Computed values

Ag6InSb in I4/mmm | HSE06 | N(E) within ~0.4 eV of E<sub>F</sub> 0.211 states/eV per atom
orthorhombic Mg<sub>3</sub>PdAl in Pmmn, no. 59 | LAK (remark: doubtful: it includes the strain energy of another functional's geometry) | ΔE<sub>f</sub> -0.27 eV per atom
cubic HoB<sub>12</sub> in Fm-3m, no. 225, (001)-oriented surface, t<sub>film</sub> = 7.4 Å | PBEsol | highest spin magnetic moment among all atomic sites 3.564 μ_B
monoclinic Ag<sub>8</sub>SbAs<sub>2</sub> in C2/m, no. 12 | PET-MAD-S 1.6 (machine-learned potential) | cell volume per atom 19.7 Å3/atom
tetragonal In<sub>2</sub>NbVO<sub>8</sub> in I-4, no. 82 | PBEsol+U | hole effective mass (harmonic mean over directions) 1.969 m_0
tetragonal B<sub>4</sub>CO<sub>4</sub> in I-4, no. 82, (110)-oriented surface, t<sub>film</sub> = 12.1 Å | PBEsol | IP 6.93 eV
monoclinic ordered WGe<sub>0.5</sub>Si<sub>1.5</sub> in P2<sub>1</sub>/m, no. 11 | r2SCAN+SOC | N(E) within ~0.4 eV of E<sub>F</sub> 0.124 states/eV per atom
tetragonal Pd<sub>2</sub>AuGa<sub>2</sub> in P4/mbm, no. 127, cadmium dopant on a gold site (CdAu), 1/6 substitution | BEEF-vdW (remark: doubtful: it includes the strain energy of another functional's geometry) | substitution energy E<sub>sub</sub> -0.11 eV
orthorhombic LaTaN<sub>2</sub>O in Pmc2<sub>1</sub>, no. 26, neutral vacancy on the tantalum sublattice (VTa), 40-atom simulation cell | optB86b-vdW | computed maximum gap around the Fermi energy 0.538 eV | computed energy separation between the highest filled and lowest empty states 0.000 eV; vs experiment: undoped LaTaN2O (perovskite): optical gap 2.0 eV (powder, from absorption onset wavelength, diffuse reflectance)
Ta4Se3S3 in Pm | r2SCAN | density 9.182 g/cm^3 | average nearest-neighbor distance 2.494 Å | a-axis length 6.423 Å | lattice constant b 3.367 Å | unit-cell parameter c 9.119 Å | β angle of the conventional unit cell 104.3 degrees
delafossite YbAgO<sub>2</sub>, neutral oxygen self-interstitial (O<sub>i</sub>), pure-element reservoirs, 28-atom supercell | rMS-RPBEl (remark: doubtful: it includes the strain energy of another functional's geometry) | E<sub>f</sub> 1.57 eV
alpha-Ge | r2SCAN | computed maximum gap around the Fermi energy 0.355 eV | computed energy separation between the highest filled and lowest empty states 0.355 eV
trigonal Ba<sub>2</sub>MgSn<sub>6</sub> in P-3m1, no. 164, (11-20)-oriented surface, t<sub>film</sub> = 10.4 Å | r2SCAN+D3(BJ)-ATM | surface energy per unit area 0.63 J/m2
Pd5AuIn2 in I4/mmm, neutral In-on-Pd antisite (next to 4 In and 8 Pd), 32-atom cell, from the pure elements | vdW-DF2 (remark: doubtful: it includes the strain energy of another functional's geometry) | E<sub>f</sub> 0.39 eV
trigonal Cd<sub>2</sub>Zn<sub>4</sub>S<sub>5</sub>Te in P3, no. 143 | B3LYP | computed energy band gap 2.87 eV
tetragonal Zr<sub>2</sub>VSi<sub>2</sub> in P4/mbm, no. 127, (100)-oriented surface, t<sub>film</sub> = 6.6 Å | SOGGA | net magnetization 0.54 μ_B/atom
monoclinic ordered AgBr<sub>0.5</sub>Cl<sub>1.5</sub> in Pm, no. 6, nanosheet, 2-layer | r2SCAN+D3(BJ) | average nearest-neighbor distance 2.488 Å | separation of the outermost nuclei along the surface normal 8.691 Å | average layer spacing d<sub>avg</sub> 5.600 Å
La2Ni4AuSb3 in P-4m2, neutral Sb interstitial, 30-atom cell | r2SCAN | N(E) within ~0.4 eV of E<sub>F</sub> 0.503 states/eV per atom
cubic ordered Hf<sub>0.5</sub>Zr<sub>0.5</sub>Zn<sub>2</sub> in F-43m, no. 216, titanium dopant on a hafnium site (TiHf), 1/4 substitution | r2SCAN | spin polarization P close to the Fermi level -7.94 %
rhombohedral Mn<sub>5</sub>Al<sub>8</sub> in R3m, no. 160, cobalt dopant on an aluminum site (CoAl) (next to 8 Al and 4 Mn), 1/16 substitution | PBEsol (remark: doubtful) | N(E) within ~0.4 eV of E<sub>F</sub> 0.725 states/eV per atom | spin polarization P close to the Fermi level -12.08 % | total spin moment per cell 3.488 μ_B | highest spin magnetic moment among all atomic sites 1.368 μ_B
InSbSe<sub>3</sub>, neutral vacancy on the antimony sublattice (VSb) in a sheet, 35-atom simulation cell | TM (remark: doubtful) | WF 5.59 eV
AgAlGeSe4 in I-4 | HSE06 | a-axis length 5.880 Å | unit-cell parameter c 10.40 Å
orthorhombic Ag<sub>2</sub>CdGeSe<sub>2</sub>Te<sub>2</sub> in Fmm2, no. 42 | AM05 | computed energy separation between the highest filled and lowest empty states 0.000 eV
HfTi2Te6 in P-31m, sheet, 2 layers | r2SCAN+D3(BJ) | average nearest-neighbor distance 2.789 Å | separation of the outermost nuclei along the surface normal 10.12 Å | average layer spacing d<sub>avg</sub> 6.680 Å
tetragonal BaMg<sub>4</sub>GeSi<sub>2</sub> in P4/mmm, no. 123 | r2SCAN+D3(BJ)-ATM | N(E) within ~0.4 eV of E<sub>F</sub> 0.141 states/eV per atom
trigonal Mn<sub>2</sub>AlO<sub>6</sub> in P-31m, no. 162 | r2SCAN | N(E) within ~0.2 eV of E<sub>F</sub> 0.537 states/eV per atom | spin polarization P close to the Fermi level 99.95 % | highest spin magnetic moment among all atomic sites 2.453 μ_B
trigonal KMgSbCl<sub>6</sub> in P312, no. 149, (11-20)-oriented surface, t<sub>film</sub> = 6.7 Å | r2SCAN+D3(BJ) | computed lowest direct band-gap energy E<sub>dir</sub> 4.012 eV
Zn2In2S5, neutral In vacancy (4-fold site) in a sheet, 36-atom cell | r2SCAN (remark: doubtful) | WF 6.86 eV
monoclinic Ga<sub>2</sub>Al<sub>3</sub>O<sub>8</sub> in C2/m, no. 12 | r2SCAN+rVV10 | ΔE<sub>f</sub> -2.67 eV per atom
rhombohedral Ba<sub>3</sub>La<sub>3</sub>YO<sub>9</sub> in R3, no. 146 | PBEsol | ΔE<sub>f</sub> -3.17 eV per atom
fluorite-type NpH<sub>2</sub>, (111)-oriented surface, t<sub>film</sub> = 11.8 Å | r2SCAN (remark: not the ground state) | net magnetization 1.31 μ_B/atom
tetragonal CaMg<sub>5</sub>Sc<sub>4</sub> in P4/mmm, no. 123, neutral scandium on the magnesium site (ScMg) (site 1 of 3), pure-element reservoirs, 40-atom supercell | r2SCAN+D3(BJ)-ATM | E<sub>f</sub> 0.52 eV